r2SCAN meta-GGA run on Pt3TeS5 (Cm, monoclinic) (remark: doubtful: it includes the strain energy of another functional's geometry) finished: formation energy from the elements = -0.43 eV atom⁻¹